{"formula": "Ba7Pd2In2", "sg": "Cmmm", "xc": "r²SCAN", "reflectance (450 nm) [%]": 40, "reflectance (550 nm) [%]": 39, "reflectance (633 nm) [%]": 45, "reflectance (650 nm) [%]": 45}
{"formula": "Ag3PuCl2F6", "sg": "C2/m", "xc": "r²SCAN+U", "electrons per atom (filled shells, Cl 3p)": 5.5, "band centre from the Fermi level (filled shells, Cl 3p) [eV]": -2.79, "electrons per atom (filled shells, F 2p)": 5.4, "band centre from the Fermi level (filled shells, F 2p) [eV]": -4.68}